Computed values

When Sn at the Ga position adjacent to the Ga vacancy in zinc blende GaAs (net spin 2 μB at charge 0 and 1 μB at charge -1) is calculated with DFT (r2SCAN) (remark: depends on the cell's size; such values missed their lab check), the PL FWHM (0 K, hole capture, initial charge -1) is 0.08 eV.

We ran r2SCAN+rVV10//rev-vdW-DF2 on SiI$_2$OCH(CH$_3$)$_2$* dissociation into CH$_3$CH(CH$_3$)O* and SiI$_2$* on the Si/Ti-terminated Ti$_5$Si$_3$(0001) surface (remark: the same calculation in rev-vdW-DF2 missed its lab check; run without spin, with rev-vdW-DF2's change with spin added; the program warned about an electronic state; the saddle has no imaginary mode on a rigid slab) and found that its E$_a$ from the adsorbed reactant is 1.23 eV.

When HCOOH on Ru(10-15) with 1.2 chd nm⁻² preadsorbed (1.69 nm² cell, chd: 1,3-cyclohexadiene) is calculated with optB88-vdW//rev-vdW-DF2 (remark: the same calculation in rev-vdW-DF2 missed its lab check on clean surfaces), the adsorption energy ΔE$_{ads}$ (exothermic negative) is -1.14 eV.

When C-doped cubic BN (F-43m) with 1.56% of the B sites substituted (1.3×10²¹ cm⁻³) (periodic array of neutral dopants, at the undoped r2SCAN lattice, site symmetry 3m, no spin-orbit coupling) is calculated with HSE06 on r2SCAN geometries (remark: not checked against measurements), the net magnetic moment per dopant is 1 Bohr magnetons, the C local moment is 0.43 Bohr magnetons and the magnetic moment on the atoms neighboring C is 0.13 Bohr magnetons.